Simulation summary

formula & case & theory & remark & shortest adsorbate–surface Si–O distance [angstrom] & largest change in Si-F bond length on adsorption [angstrom] \\
\hline
SiF₄ on hydroxylated wurtzite ZnO(0001) (5.6 bridging OH/nm²) & coverage 0.92 × 10¹⁴ cm⁻², molecular state & r2SCAN+rVV10 & the slab has an unscreened polarization field; a bond of the surface opens & 1.70 & 0.126 \\